First-principles data

We ran HSE06 on a neutral vacant phosphorus site in trigonal CaBaLi2P2 [P-3m1, trigonal] (54-atom cell) (remark: doubtful) and found that its net spin moment of the cell is 0.250 μB and its largest spin moment on one atom is 0.004 μB. We ran LDA on the (100) surface of Cd3Hg2S4Se [I-4m2] (6.3 Å film) and found that its calculated smallest direct gap is 0.977 eV. When In2Al2PSb2As [Cmm2] is calculated with GGA-PBEsol, the bulk modulus is 57 GPa. We ran mBEEF on zinc substituting for aluminum in cubic AlIr7 [Fm-3m, cubic] (1 in 4) (remark: doubtful) and found that its density of states within about 0.4 eV of the Fermi level is 0.785 states/eV per atom. When a neutral vacant phosphorus site (site 3 of 4) in monoclinic Ga5In2P4As3 [Cm, monoclinic] (28-atom cell) is calculated with r²SCAN, the mean outward shift of the defect site's first shell of neighbours is -0.124 Å and the largest shift of a host atom is 0.522 Å. We ran HSE12s on trigonal SnYCsCl6 (11-20) [P312, trigonal] (7.2 Å film) and found that its electron affinity is 2.43 eV. We ran HSE06 on Bi substituting for Sn in Pd5Sn2 [C2/c] (1 in 8) and found that its substitution energy is 0.89 eV. We ran r²SCAN on a neutral Mg vacancy in Mg2Ga3AlO8 [C2/m] (28-atom cell, from the pure elements) and found that its formation energy is 9.41 eV.